Computed values

Formula & Symmetry & Method & Remark & Energy of mixing from TaNbTe8 and TaNbSe8 in the P422 structure [meV/atom] \\
\hline
TaNbTe5Se3 & P1 & PBE & doubtful: it includes the strain energy of another functional's geometry & -0.738 \\